DFT results

Within r2SCAN+rVV10, C22H32MnN12O10 [#2] is found to have an electrons per atom (filled shells, Mn 3d) of 5.2, a band centre from the valence band top (filled shells, Mn 3d) of -1.47 eV, an electrons per atom (filled shells, C 2p) of 2.5, a band centre from the valence band top (filled shells, C 2p) of -6.63 eV, an electrons per atom (filled shells, O 2p) of 4.9 and a band centre from the valence band top (filled shells, O 2p) of -5.40 eV.
Within HSE06, C32H26O8 [P-1] is found to have a calculated band gap of 2.48 eV.
Within r2SCAN+rVV10, Cs2Au2SeS [#38] is found to have a hole mass (along a) of 0.59 m_e, a hole mass (along b) of 1.0 m_e and a hole mass (along c) of 3.9 m_e.
Within HSE06, BaYCuTe3 [#63] is found to have a calculated least direct gap of 1.50 eV, a calculated band gap with spin-orbit coupling of 0.90 eV and a calculated least direct gap with spin-orbit coupling of 1.30 eV.
Sc4RuIr2 [#166] was studied in r2SCAN, where its colour CIELAB (L*) equals 72, its colour CIELAB (a*) equals 5, its colour CIELAB (b*) equals 4 and its colour CIELAB (C*) equals 7.
Within r2SCAN, Sc8SiAs3Te4 [R-3m] is found to have a resistivity times mean free path along worst axis of 38.0 ×10⁻¹⁶ Ω m².
Sr2PdAgN [P4/mmm] was studied in r2SCAN, where its plasma frequency equals 2.92 eV, its rms Fermi velocity equals 4.64 ×10⁵ m/s, its resistivity times mean free path equals 29.0 ×10⁻¹⁶ Ω m², its lowest plasma frequency equals 2.37 eV, its highest plasma frequency equals 3.78 eV and its resistivity times mean free path along best axis equals 18.2 ×10⁻¹⁶ Ω m².
SrAu2SnSe4 [#23] was studied in r2SCAN+rVV10, where its volume equals 27.7 Å³ per atom.